DFT results

PET-OMat-S (machine-learned potential) gives MnZnCu2Te4 [P-42m] (remark: not the ground state) a Debye temperature (elastic) of 155.6 K.

PBEsol gives PtAu4Cu3 [Pmmm] a Debye temperature (elastic) of 220.9 K.

r2SCAN gives TaS [I4₁md] a Debye temperature (elastic) of 397.0 K.

r2SCAN predicts that AuPbTeF [P4/nmm] has a Debye temperature (elastic) of 167.9 K.

PBEsol predicts that LiZn2AlSe4 [I-4] (on the lattice of LiCd2AlSe4) has a Debye temperature (elastic) of 263.4 K.

PBEsol predicts that Al₂SSe₂ [Cc] has a Debye temperature (elastic) of 289.4 K.

PBEsol predicts that La3Ru2Ge3 [C2/m] has a Debye temperature (elastic) of 248.0 K.

PBEsol predicts that CaCdPH [R-3m] has a Debye temperature (elastic) of 379.5 K.

PBEsol predicts that BaAuGa₂ [Cmcm] (on the lattice of BaCuGa2) has a Debye temperature (elastic) of 199.0 K.

r2SCAN predicts that TaMn₂B [Cmcm] has a Debye temperature (elastic) of 607.0 K.

r2SCAN gives RuIrNi4Si6 [Pmm2] a Debye temperature (elastic) of 521.7 K.

PBEsol gives ZnHg₂S₂Se [C2] a Debye temperature (elastic) of 178.4 K.

PBEsol gives Be2Si2P3Sb [C2] a Debye temperature (elastic) of 537.6 K and a directionally averaged hole effective mass (harmonic mean) of 0.260 mₑ.

BLYP predicts that LaCsSeTe [R3m] has a Debye temperature (elastic) of 163.5 K.

r2SCAN gives Mg₂Ti₃O₈ [C2/m] a Debye temperature (elastic) of 529.0 K.

PET-OMat-S (machine-learned potential) predicts that CaNi₂O₃ [Immm] has a Debye temperature (elastic) of 599.4 K.

PBEsol predicts that C₄H₁₄Br₂CoN₂O₆ [P2₁/c] has a Debye temperature (elastic) of 272.8 K.

r2SCAN predicts that SnSi₈C [R3m] has a Debye temperature (elastic) of 523.2 K.

MACE-MPA-0 (machine-learned potential) gives FeSi2 [Fm-3m] a Debye temperature (elastic) of 313.3 K. Experimentally, FeSi2 (β, Cmce) has a Debye temperature of 640 K.

r2SCAN gives L12 Ni₃Fe a Debye temperature (elastic) of 523.0 K. As measured, Ni3Fe (phase not stated) has a Debye temperature of 400 K (calorimetric, approximate value, specific heat).

PET-MAD-S 1.6 (machine-learned potential) gives In3BAl2Sb6 [Pmm2] a Debye temperature (elastic) of 233.0 K.

PBEsol gives YbHOSe [P21/m] a Debye temperature (elastic) of 269.6 K.

PET-MAD-S 1.6 (machine-learned potential) predicts that InGa4AlP6 [Pmm2] has a Debye temperature (elastic) of 403.6 K.

PBEsol gives TiNb₅Ga₂C₂ [Amm2] a Debye temperature (elastic) of 493.1 K.

SevenNet-l3i5 (machine-learned potential) predicts that Tl₂MnSiTe₄ [I-42m] has a Debye temperature (elastic) of 117.8 K.

PBEsol predicts that MnRu₂Zn [Fm-3m] (remark: not the ground state) has a Debye temperature (elastic) of 382.6 K.

PBEsol predicts that Ti₂RuNiBi₂ [I-42d] has a Debye temperature (elastic) of 282.3 K.

LDA predicts that PtPdGeSi [P4mm] has a Debye temperature (elastic) of 325.2 K.

PBEsol gives Cs₂BaZn₂Te₄ [C2/m] a Debye temperature (elastic) of 142.7 K.

SevenNet-l3i5 (machine-learned potential) predicts that VNiGe [P-62m] has a Debye temperature (elastic) of 360.3 K.

PBEsol gives InPd₂SnBi [C2/m] a Debye temperature (elastic) of 191.5 K.

PBEsol+D3 gives Mg₂SnSiN₄ [I-4] a Debye temperature (elastic) of 580.9 K.